DFT results

1. F1 La1 S1(10-11) (P63/mmc): r²SCAN surface energy per unit area 0.67 J m-2
2. K5(CN2)2Br (I4/mmm), (103) surface: r²SCAN+rVV10 (remark: may be polar) surface energy per unit area 0.52 J m-2
3. Al8 La7 O24 Sr1(11-23) (Pm-3m): r²SCAN surface energy per unit area 1.66 J m-2
4. pyrochlore Hg2Sb2O7(210): r²SCAN (remark: may be polar) surface energy per unit area 1.51 J m-2